formula & symmetry & system & theory & remark & ¹⁷O principal hyperfine coupling constant (smallest in magnitude) [MHz] & ¹⁷O principal hyperfine coupling constant (middle by magnitude) [MHz] & largest-magnitude principal value of the ¹⁷O hyperfine tensor [MHz] & core-polarization contribution to the ¹⁷O isotropic hyperfine coupling constant [MHz] \\
\hline
HfO$_{2}$ & Pca2$_{1}$ & N–N defect pair (NO–NO), charge +3, spin 1/2, on the O site with 3 Hf at a mean 2.10 Å and the O site with 4 Hf at a mean 2.18 Å, about C1 symmetry, nucleus: O with 4 Hf at 2.14 to 2.28 Å, 4.39 Å from the atom with the most spin & HSE & the electron may be partly the host's own & -1.51 & -1.58 & -5.44 & 0.98 \\
alpha-Al$_{2}$O$_{3}$ & - & C–Zr defect pair (CAl–ZrAl), charge -1, spin 1/2, about C1 symmetry, nucleus: O with 3 Al at 1.78 to 1.92 Å and 1 Zr at 2.82 Å, 2.7 Å from the atom with the most spin & HSE & this charge is never the stable one & -2.29 & -2.46 & -7.12 & 1.00 \\